Calculated properties

[transition-state theory on CCSD(T)//PBE0-D3(BJ)] gas-phase reaction GeMe3(NHEt) → GeMe3(NH2) + C2H4 (remark: not checked against measurements): common logarithm of the unimolecular rate coefficient in the high-pressure limit (s⁻¹), 200 °C = -16.9, common logarithm of the unimolecular rate coefficient in the high-pressure limit (s⁻¹), 300 °C = -11.6, common logarithm of the unimolecular rate coefficient in the high-pressure limit (s⁻¹), 400 °C = -7.9
[transition-state theory on PBE0-D3(BJ)] gas-phase reaction Ge(NHMe)4 → GeH(NHMe)3 + HN=CH2 (remark: not checked against measurements): common logarithm of the unimolecular rate coefficient in the high-pressure limit (s⁻¹), 200 °C = -20.6, common logarithm of the unimolecular rate coefficient in the high-pressure limit (s⁻¹), 300 °C = -14.7, common logarithm of the unimolecular rate coefficient in the high-pressure limit (s⁻¹), 400 °C = -10.6
[transition-state theory on CCSD(T)//PBE0-D3(BJ)] gas-phase reaction GeH3(CF3) → GeH2 + CHF3 (remark: not checked against measurements): common logarithm of the unimolecular rate coefficient in the high-pressure limit (s⁻¹), 200 °C = -14.1, common logarithm of the unimolecular rate coefficient in the high-pressure limit (s⁻¹), 300 °C = -9.2, common logarithm of the unimolecular rate coefficient in the high-pressure limit (s⁻¹), 400 °C = -5.8
[transition-state theory on ωB97M-V//PBE0-D3(BJ)] the gas-phase reaction InH2(NHtBu) → InH + tBuNH2 (remark: not checked against measurements): common logarithm of the unimolecular rate coefficient in the high-pressure limit (s⁻¹), 200 °C = -9.8, common logarithm of the unimolecular rate coefficient in the high-pressure limit (s⁻¹), 300 °C = -5.8, common logarithm of the unimolecular rate coefficient in the high-pressure limit (s⁻¹), 400 °C = -2.9
[transition-state theory on CCSD(T)//PBE0-D3(BJ)] gas-phase reaction InCl2(NHiPr) → InCl2(NH2) + propene (remark: not checked against measurements): common logarithm of the unimolecular rate coefficient in the high-pressure limit (s⁻¹), 200 °C = -15.9, common logarithm of the unimolecular rate coefficient in the high-pressure limit (s⁻¹), 300 °C = -10.8, common logarithm of the unimolecular rate coefficient in the high-pressure limit (s⁻¹), 400 °C = -7.2
[transition-state theory on r2SCAN-D4//PBE0-D3(BJ)] gas-phase reaction Zr(NMe2)3(OMe) → ZrH(NMe2)3 + HCHO (remark: not checked against measurements; the saddle lies below the separated products): common logarithm of the unimolecular rate coefficient in the high-pressure limit (s⁻¹), 200 °C = -13.4, common logarithm of the unimolecular rate coefficient in the high-pressure limit (s⁻¹), 300 °C = -8.8, common logarithm of the unimolecular rate coefficient in the high-pressure limit (s⁻¹), 400 °C = -5.4
[transition-state theory on ωB97M-V//PBE0-D3(BJ)] gas-phase reaction RhHF2 → RhF + HF (remark: not checked against measurements; unsure, as CCSD(T) disagrees): common logarithm of the unimolecular rate coefficient in the high-pressure limit (s⁻¹), 200 °C = 5.0, common logarithm of the unimolecular rate coefficient in the high-pressure limit (s⁻¹), 300 °C = 6.5, common logarithm of the unimolecular rate coefficient in the high-pressure limit (s⁻¹), 400 °C = 7.5
[transition-state theory on r2SCAN-D4//PBE0-D3(BJ)] gas-phase reaction SnH3(NEtMe) → SnH4 + MeN=CHMe (remark: not checked against measurements): common logarithm of the unimolecular rate coefficient in the high-pressure limit (s⁻¹), 200 °C = -12.6, common logarithm of the unimolecular rate coefficient in the high-pressure limit (s⁻¹), 300 °C = -8.0, common logarithm of the unimolecular rate coefficient in the high-pressure limit (s⁻¹), 400 °C = -4.9
[transition-state theory on ωB97M(2)//PBE0-D3(BJ)] gas-phase reaction Hf(MeCp)(OiPr)3 → Hf(MeCp)H(OiPr)2 + Me2CO (remark: not checked against measurements; the saddle lies below the separated products): common logarithm of the unimolecular rate coefficient in the high-pressure limit (s⁻¹), 200 °C = -9.0, common logarithm of the unimolecular rate coefficient in the high-pressure limit (s⁻¹), 300 °C = -5.2, common logarithm of the unimolecular rate coefficient in the high-pressure limit (s⁻¹), 400 °C = -2.5
[transition-state theory on ωB97M(2)//PBE0-D3(BJ)] gas-phase reaction BH2(NEtMe) → BH3 + MeN=CHMe (remark: not checked against measurements; the saddle lies below the separated products): common logarithm of the unimolecular rate coefficient in the high-pressure limit (s⁻¹), 200 °C = -10.3, common logarithm of the unimolecular rate coefficient in the high-pressure limit (s⁻¹), 300 °C = -6.1, common logarithm of the unimolecular rate coefficient in the high-pressure limit (s⁻¹), 400 °C = -3.2
[transition-state theory on r2SCAN-D4//PBE0-D3(BJ)] the gas-phase reaction Ga(vinyl)Cl2 → GaHCl2 + C2H2 (remark: not checked against measurements): common logarithm of the unimolecular rate coefficient in the high-pressure limit (s⁻¹), 200 °C = -14.0, common logarithm of the unimolecular rate coefficient in the high-pressure limit (s⁻¹), 300 °C = -9.2, common logarithm of the unimolecular rate coefficient in the high-pressure limit (s⁻¹), 400 °C = -5.8
[transition-state theory on ωB97M(2)//PBE0-D3(BJ)] the gas-phase reaction SiH3(iBu) → SiH2 + isobutane (remark: not checked against measurements): common logarithm of the unimolecular rate coefficient in the high-pressure limit (s⁻¹), 200 °C = -19.5, common logarithm of the unimolecular rate coefficient in the high-pressure limit (s⁻¹), 300 °C = -13.7, common logarithm of the unimolecular rate coefficient in the high-pressure limit (s⁻¹), 400 °C = -9.6
[transition-state theory on PBE0-D3(BJ)] gas-phase reaction P(OtBu)3 → P(OH)(OtBu)2 + Me2C=CH2 (remark: not checked against measurements): common logarithm of the unimolecular rate coefficient in the high-pressure limit (s⁻¹), 200 °C = -8.4, common logarithm of the unimolecular rate coefficient in the high-pressure limit (s⁻¹), 300 °C = -4.5, common logarithm of the unimolecular rate coefficient in the high-pressure limit (s⁻¹), 400 °C = -1.7
[transition-state theory on ωB97M(2)//ωB97M-V] the gas-phase reaction Mo(O)HBr3 → MoOBr2 + HBr (remark: not checked against measurements; the program warned about an electronic state; the products need a change of spin): common logarithm of the unimolecular rate coefficient in the high-pressure limit (s⁻¹), 200 °C = 4.8, common logarithm of the unimolecular rate coefficient in the high-pressure limit (s⁻¹), 300 °C = 6.4, common logarithm of the unimolecular rate coefficient in the high-pressure limit (s⁻¹), 400 °C = 7.5
[transition-state theory on r2SCAN-D4//PBE0-D3(BJ)] gas-phase reaction Si(nPr)Cl3 → SiHCl3 + propene (remark: not checked against measurements): common logarithm of the unimolecular rate coefficient in the high-pressure limit (s⁻¹), 200 °C = -20.4, common logarithm of the unimolecular rate coefficient in the high-pressure limit (s⁻¹), 300 °C = -14.5, common logarithm of the unimolecular rate coefficient in the high-pressure limit (s⁻¹), 400 °C = -10.3
[transition-state theory on CCSD(T)//PBE0-D3(BJ)] gas-phase reaction PH2(OiPr) → PH2(OH) + propene (remark: not checked against measurements): common logarithm of the unimolecular rate coefficient in the high-pressure limit (s⁻¹), 200 °C = -14.0, common logarithm of the unimolecular rate coefficient in the high-pressure limit (s⁻¹), 300 °C = -9.1, common logarithm of the unimolecular rate coefficient in the high-pressure limit (s⁻¹), 400 °C = -5.7
[transition-state theory on CCSD(T)//PBE0-D3(BJ)] gas-phase reaction SiH2(NMe2)2 → SiH3(NMe2) + MeN=CH2 (remark: not checked against measurements): common logarithm of the unimolecular rate coefficient in the high-pressure limit (s⁻¹), 200 °C = -20.1, common logarithm of the unimolecular rate coefficient in the high-pressure limit (s⁻¹), 300 °C = -14.3, common logarithm of the unimolecular rate coefficient in the high-pressure limit (s⁻¹), 400 °C = -10.2
[transition-state theory on ωB97M-V//PBE0-D3(BJ)] gas-phase reaction SiH3(nPr) → SiH2 + C3H8 (remark: not checked against measurements): common logarithm of the unimolecular rate coefficient in the high-pressure limit (s⁻¹), 200 °C = -18.9, common logarithm of the unimolecular rate coefficient in the high-pressure limit (s⁻¹), 300 °C = -13.2, common logarithm of the unimolecular rate coefficient in the high-pressure limit (s⁻¹), 400 °C = -9.2
[transition-state theory on PBE0-D3(BJ)] gas-phase reaction Zn(OiPr)2 → Zn(OH)(OiPr) + propene (remark: not checked against measurements): common logarithm of the unimolecular rate coefficient in the high-pressure limit (s⁻¹), 200 °C = -13.4, common logarithm of the unimolecular rate coefficient in the high-pressure limit (s⁻¹), 300 °C = -8.5, common logarithm of the unimolecular rate coefficient in the high-pressure limit (s⁻¹), 400 °C = -5.1
[transition-state theory on r2SCAN-D4//PBE0-D3(BJ)] the gas-phase reaction Al(vinyl)Cl2 → AlHCl2 + C2H2 (remark: not checked against measurements; the saddle lies below the separated products): common logarithm of the unimolecular rate coefficient in the high-pressure limit (s⁻¹), 200 °C = -9.1, common logarithm of the unimolecular rate coefficient in the high-pressure limit (s⁻¹), 300 °C = -5.1, common logarithm of the unimolecular rate coefficient in the high-pressure limit (s⁻¹), 400 °C = -2.3
[transition-state theory on PBE0-D3(BJ)] gas-phase reaction BMe2(vinyl) → BHMe2 + C2H2 (remark: not checked against measurements): common logarithm of the unimolecular rate coefficient in the high-pressure limit (s⁻¹), 200 °C = -12.0, common logarithm of the unimolecular rate coefficient in the high-pressure limit (s⁻¹), 300 °C = -7.5, common logarithm of the unimolecular rate coefficient in the high-pressure limit (s⁻¹), 400 °C = -4.4
[transition-state theory on r2SCAN-D4//PBE0-D3(BJ)] gas-phase reaction AlH2Br → AlH + HBr (remark: not checked against measurements; the saddle lies below the separated products): common logarithm of the unimolecular rate coefficient in the high-pressure limit (s⁻¹), 200 °C = -16.4, common logarithm of the unimolecular rate coefficient in the high-pressure limit (s⁻¹), 300 °C = -10.7, common logarithm of the unimolecular rate coefficient in the high-pressure limit (s⁻¹), 400 °C = -6.8
[transition-state theory on ωB97M-V//PBE0-D3(BJ)] the gas-phase reaction InH2(OiPr) → InH3 + Me2CO (remark: not checked against measurements): common logarithm of the unimolecular rate coefficient in the high-pressure limit (s⁻¹), 200 °C = 2.0, common logarithm of the unimolecular rate coefficient in the high-pressure limit (s⁻¹), 300 °C = 3.9, common logarithm of the unimolecular rate coefficient in the high-pressure limit (s⁻¹), 400 °C = 5.3
[transition-state theory on CCSD(T)//PBE0-D3(BJ)] gas-phase reaction AlCl2(NHEt) → AlCl2(NH2) + C2H4 (remark: not checked against measurements): common logarithm of the unimolecular rate coefficient in the high-pressure limit (s⁻¹), 200 °C = -22.2, common logarithm of the unimolecular rate coefficient in the high-pressure limit (s⁻¹), 300 °C = -15.9, common logarithm of the unimolecular rate coefficient in the high-pressure limit (s⁻¹), 400 °C = -11.5